DFT results

Crystal & Space group & Case & Theory & Theoretical electronic band gap [eV] & experimental value \\
\hline
monoclinic Sc$_{2}$O$_{3}$ & - & +1.5% [001] uniaxial strain & HISS & 6.06 & unstrained Sc2O3 (bixbyite, Ia-3): band gap = 6.3 eV \\
GaBiO$_{4}$ & Cmmm & [100]–[001] shear strain: +2.25% & LDA & 0.00 & - \\
HgS & C2 & - & LDA & 1.34 & HgS (cinnabar (alpha), P3121): band gap = 2.1 eV (direct) \\
PtPd$_{2}$Cu & Cmmm & - & HISS & 0.00 & - \\
HfZr2Au & P4/mmm & - & GGA-PBEsol & 0.00 & - \\
Na$_{2}$TlInBr$_{4}$ & P2/m & -3% [100] uniaxial strain & HSE06 & 3.19 & - \\
Sr$_{2}$Ni$_{2}$Ru$_{2}$Si$_{3}$Ge & C2 & -0.75% equibiaxial strain in (001) & HSE12s+SOC & 0.00 & - \\
CdHOBr & P6$_{3}$mc & +1.5% equibiaxial strain in (0001) & vdW-DF2 & 1.20 & - \\
orthorhombic BaSi$_{2}$ & - & +0.5% [001] uniaxial strain & HSE06 & 1.37 & unstrained BaSi2 (orthorhombic BaSi2 type, Pnma): band gap = 1.3 eV (300 K, indirect) \\
ZnSe & P42/mnm & - & LDA & 1.35 & ZnSe (zincblende, F-43m): band gap = 2.67 eV \\
In$_{5}$N$_{2}$PSb$_{2}$ & Cm & - & HSE03 & 0.00 & - \\
Sc$_{2}$Ru$_{3}$Ir & R-3m & same cell size and shape as Sc$_{2}$Fe$_{3}$Ir & AM05 & 0.00 & - \\
Pb$_{4}$SSe$_{2}$Te & R3m & at a pressure of 6 GPa & TASK & 1.09 & - \\
ZrS$_{2}$ & R-3m & +1.5% equibiaxial strain in (0001) & r2SCAN0 & 2.53 & unstrained ZrS2 (P-3m1): band gap = 1.82 eV \\
Mg$_{3}$Zn$_{4}$Se$_{7}$ & R3 & - & DD-PBE0 & 3.07 & - \\
LiAlO$_{2}$ & I-42d & - & HSE06 & 6.96 & - \\